First-principles data

InMnI₃ (110) surface (No. 12), 8.5 Å thick | BEEF-vdW (remark: not the ground state) | largest spin moment on one atom 4.290 μB
CdSn₂O₂Br₂, sheet | HSE06 | ionization energy 6.4 eV